Simulation summary

ordered Hf0.5Zr0.5O2 [#7], Sc-for-Hf substitution next to an O vacancy, polar orthorhombic phase, Hf and Zr in alternate (001) planes, charge 0, spin 1/2, on the O site with 2 Hf and 1 Zr at a mean 2.11 Å, about C1 symmetry, nucleus: Zr with 7 O at 2.04 to 2.28 Å, 3.54 Å from the atom with the most spin / PBEsol on HSE06 geometries (remark: the isotropic part is numerically unsure by about 3 MHz; the isotropic part lacks core polarization) / isotropic hyperfine parameter a for zirconium-91: -12.8 MHz
monoclinic ZrO2 [#14], F-for-O substitution next to a La-for-Zr substitution, charge +1, spin 1/2, on the O site with 3 Zr at a mean 2.09 Å, about C1 symmetry, nucleus: Zr with 7 O at 2.03 to 2.32 Å, 3.95 Å from the atom with the most spin / DD-PBE0 on HSE06 geometries (remark: a lower, rearranged state exists; the isotropic part is numerically unsure by about 3 MHz; the isotropic part lacks core polarization) / isotropic hyperfine parameter a for zirconium-91: -6.30 MHz